Q: What does r2SCAN meta-GGA give for monoclinic Ta$_5$Ru$_6$Sn (P2/m, No. 10)?
A: The unscreened Drude plasma frequency ħω_p is 3.28 eV, the smallest principal Drude plasma energy ħω_p is 2.37 eV, the first (lowest) plasmon energy is 15.29 eV, the α$_s$ (opaque sample) is 44 %, the fraction of daylight transmitted by a 10-nm-thick film is 15 % and the hyperbolic bandwidth is 0.00 eV.

Q: What does r2SCAN meta-GGA give for rhombohedral GdTc$_3$O$_{12}$ (R3c, No. 161)?
A: The ΔH$_f$ is -1.84 eV atom⁻¹.